DFT results

Task: estimate the RPA@r²SCAN result for Bi2TlO4F (space group C2/m).
Answer: formation energy -1.34 eV/atom